Calculated properties

ordered Ta0.5Nb0.5Ru2Co (space group P4/mmm, tetragonal) | BEEF-vdW | density of states within about 0.4 eV of the Fermi energy 1.089 states/eV per atom
Pd6MnMg (space group I4mm, tetragonal), neutral Mg vacancy, calculated in a cell of 32 atoms | PBEsol (remark: doubtful) | total spin magnetic moment of the cell 18.38 μB
SnAg2Te3 (space group Cmc21, orthorhombic), (100) facet, 13.5 Å thick | PET-OMat-S (machine-learned potential) | surface energy γ 0.1 J/m2
Mg2Sn2GeO8 (space group C2) | WC | V/N 12 A^3/atom
Al2ZnNiIr2Zr3 (space group Amm2, orthorhombic), (010) facet, 6.1 Å thick | HSE06 | density of states within about 0.2 eV of the Fermi energy 0.525 states/eV per atom
ordered In0.875Ga0.125As0.875Sb0.125 (space group Cm, monoclinic), Zn on the In site (site 1 of 5), on 1 of 14 sublattice sites | HSE06 (remark: doubtful: it includes the strain energy of another functional's geometry) | substitutional energy 0.8 eV
In3GaAl4N8 (space group Cm), neutral Al vacancy (site 3 of 4), 32-atom cell, from the pure elements | r²SCAN+D4 | ΔE_f 9.1 eV
AlRuSrO6 (space group P312, trigonal), neutral native Sr interstitial, 27 atoms per supercell, pure elements as reference | HSE06 (remark: doubtful: it includes the strain energy of another functional's geometry) | ΔE_f -5.7 eV
V5Ba5O14 (space group P-3m1, trigonal) | AM05+U | density of states within about 0.4 eV of the Fermi energy 0.192 states/eV per atom | spin polarisation of the electronic states near the Fermi level 99.96 % | largest atomic spin magnetic moment 2.200 μB
Au3Ga2Al (space group Pmmn), (001) surface, 5.2 Å film | PBEsol (remark: doubtful) | E_vac − E_F 4.5 eV
Ni2VTe3 (space group P21/m, monoclinic), neutral native vanadium interstitial, calculated in a cell of 24 atoms | r²SCAN+D3(BJ) | density of states within about 0.4 eV of the Fermi energy 0.631 states/eV per atom | spin polarisation of the electronic states near the Fermi level 43.20 % | total spin magnetic moment of the cell 3.824 μB | largest atomic spin magnetic moment 1.979 μB
Ca3Sr2Ba (space group P4/mmm, tetragonal) | PET-MAD-S 1.6 (machine-learned potential) (remark: doubtful: it relaxed to a cell whose proportions differ from the given one's by over 8%) | elastic stiffness c44 14.80 GPa | ν_VRH 0.308